Computed values

At the LDA on r2SCAN+rVV10 geometries level, a shorted capacitor of monoclinic (P21/c) ZrO2 (001) between Ni(001) electrodes (8 cation planes thick, clamped to the polar phase's lattice, twofold axis a along the polar phase's long axis, fcc Ni strained to fit the film, abrupt single-domain model) (remark: not checked against measurements) shows an energy relative to the same capacitor with a polar film of -53 meV per formula unit and a part of the energy relative to the polar capacitor that comes from the two interfaces and the field of -0.15 J/m².